At the r2SCAN level, CuCdGaTe3 (space group Cm) shows a speed of sound (shear waves, polycrystal) of 1.918 km/s and a θD^el of 205.9 K.
At the PBEsol level, Ba2Sr2Ti2Te7Se (space group P1) shows a speed of sound (shear waves, polycrystal) of 1.441 km/s and a θD^el of 148.0 K.
At the PET-OMAD-S (machine-learned potential) level, yttrium magnesium platinum antimonide (YMgPt₂Sb₂) (space group P4̄m2) shows a speed of sound (shear waves, polycrystal) of 2.062 km/s and a θD^el of 245.5 K.
At the PET-OMAD-S (machine-learned potential) level, MgSeO (space group P2₁3) shows a speed of sound (shear waves, polycrystal) of 2.827 km/s and a θD^el of 383.9 K.
At the SevenNet-0+D3(BJ) (machine-learned potential) level, In₄Ca₂SO₇ (space group R3m) shows a speed of sound (shear waves, polycrystal) of 2.030 km/s and a θD^el of 275.8 K.
At the MACE-MPA-0 (machine-learned potential) level, Fe2PdAl3 (space group P-3m1) shows a speed of sound (shear waves, polycrystal) of 3.358 km/s and a θD^el of 478.4 K.
According to PET-OMat-S+D3(BJ) (machine-learned potential), MgCaSrAsP (space group Cmc2₁) has a speed of sound (shear waves, polycrystal) of 3.129 km/s and a θD^el of 353.9 K.
At the PBEsol level, MgCdZnSe3 (space group Cm) shows a speed of sound (shear waves, polycrystal) of 1.961 km/s and a θD^el of 223.2 K.